Q: What does r2SCAN+rVV10 give for a free-standing (011) film of 8 cation layers cut from polar orthorhombic (Pca21) HfO2 (polar axis c, with 1 × (NH2⁻ added on the positive face and H⁺ added on the negative face) per 37 Å² cell) (remark: not checked against measurements)?
A: The mean cation Bader charge in cation layer 1 (counted from the polarization's positive face) is 2.58 e, the mean cation Bader charge in cation layer 2 (counted from the polarization's positive face) is 2.64 e, the mean cation Bader charge in cation layer 3 (counted from the polarization's positive face) is 2.66 e, the mean cation Bader charge in cation layer 4 (counted from the polarization's positive face) is 2.66 e, the mean cation Bader charge in cation layer 5 (counted from the polarization's positive face) is 2.66 e and the mean cation Bader charge in cation layer 6 (counted from the polarization's positive face) is 2.66 e.